DFT results

formula; symmetry; functional; remark; result; experiment
Sn3Sc5; P63/mcm; DFT (r2SCAN); -; E_form -0.75 eV per atom; -
WOSBr; C2; hybrid DFT (HSE06); -; theoretical direct band gap 1.71 eV; -
BiTl2NaCl6; Fm-3m; r2SCAN+rVV10; -; E_form -1.38 eV per atom; -
NaBBr4; I-42m; r2SCAN+rVV10; without LO-TO splitting; highest optical phonon frequency at Γ 575 cm⁻¹; -
TaKF6; P42/mcm; DFT (r2SCAN); -; "density 4.14 g/cm³; decomposition energy (negative if stable) -42 meV/atom; atomization energy per atom 5.27 eV per atom"; -
Pb2Li2Te3; R-3m; DFT (r2SCAN); without LO-TO splitting; highest optical phonon frequency at Γ 283 cm⁻¹; -
ZnSe; -; DFT (r2SCAN); -; ion-clamped dielectric constant (r²SCAN) 6.43; electronic permittivity 5.9 (cubic)
VBiSr2O6; Cmc21; DFT (r2SCAN); -; E_form -2.69 eV per atom; -
NaAlTe2; Pna21; hybrid DFT (HSE06); -; "theoretical direct band gap 3.07 eV; bandgap calculated with spin–orbit coupling (SOC) 2.74 eV"; -
calcite-type AlBO3; -; time-dependent LDA; -; energy of the dominant peak in the electron energy-loss spectrum from time-dependent DFT 27.7 eV; -
TaCs2O3F; P1; r2SCAN+rVV10; -; E_form -2.79 eV per atom; -
PbSc2Li; I4/mmm; DFT (r2SCAN); -; E_form -0.33 eV per atom; -
Al3Pd4Si; R3; r2SCAN, for the best-conducting or the mean polarisation; -; lowest plasmon energy ħω_p (highest-conductivity or averaged polarization) 18.96 eV; -
Ag2KAs; P4/nmm; DFT (r2SCAN); -; ε(0) 10.2; -
CdCuLa; P-62m; DFT-PBEsol; -; "density 7.80 g/cm³; DOS(EF) 0.91 per eV per atom"; -
GaTi2N MAX phase; -; DFT-PBEsol; -; "density 5.88 g/cm³; DOS(EF) 0.41 per eV per atom"; density 5.73 g/cm³ (hexagonal, from lattice parameters)
Sc2Cr3O12; P213; DFT (r2SCAN); -; ε(0) 10.7; -
RhLi2Ge; F-43m; linear response in PBEsol; -; electron-phonon coupling constant 0.46; -
RhBe; Pm-3m; linear response in r2SCAN; -; electron-phonon coupling constant 0.36; -
ZrDyB4; P6/mmm; DFT (r2SCAN); -; mean atomic volume 11.1 Å³/atom; -
Ba3BO3P; P63/mmc; DFT (r2SCAN); -; E_form -2.50 eV per atom; -
Th2Al2B9; I4/mmm; DFT (r2SCAN); -; E_form -0.46 eV per atom; -
Y2LaSi2; Cmmm; DFT (r2SCAN); -; "density 4.82 g/cm³; decomposition energy (negative if stable) 139 meV/atom; atomization energy per atom 4.95 eV per atom; DOS(EF) 0.69 per eV per atom"; -
Pd2YbGe2; I4/mmm; DFT (r2SCAN); -; "density 9.61 g/cm³; decomposition energy (negative if stable) -22 meV/atom; atomization energy per atom 4.36 eV per atom; DOS(EF) 0.82 per eV per atom"; -
GeF3; R-3; r2SCAN+rVV10; -; E_form -2.45 eV per atom; -
Mo2BiRbO8; C2/c; r2SCAN+rVV10; -; mean atomic volume 16.8 Å³/atom; -
NbTaS; P4/nmm; vdW-DF-cx; -; mean atomic volume 16.5 Å³/atom; -
Y4AsS3; I4/mmm; DFT (r2SCAN); -; magnetization M 0.00 μB per atom; -
USc2O5F2; Cmmm; DFT (r2SCAN); -; "electronic dielectric constant 4.00; lowest optical phonon frequency 100 cm⁻¹; wavenumber of the highest vibrational mode at the Brillouin zone center with TO–LO splitting 792 cm⁻¹; highest principal index of refraction 2.06; largest principal value of Z*(Sc) 4.63 e"; -
TcO3; P4/nmm; PBEsol, harmonic; -; "lowest zone-centre optic phonon wavenumber calculated with PBEsol (negative when imaginary) 314 cm⁻¹; highest Γ-point phonon frequency without LO-TO splitting (PBEsol) 654 cm⁻¹; lowest cell-doubling zone-boundary phonon frequency from PBEsol (imaginary frequencies given as negative) -27 cm⁻¹; GGA-PBEsol frequency of the leading phonon instability (negative, 0 if absent) -27 cm⁻¹; PBEsol highest phonon frequency ω_max 951 cm⁻¹"; -
Cu2BaO2; C2/m; r2SCAN, averaged at 300 K; -; mean hole effective mass mh* 0.61 mₑ; -
Tl2Hg2Sm3Na2; I4/mmm; DFT (r2SCAN); -; mean atomic volume 27.9 Å³/atom; -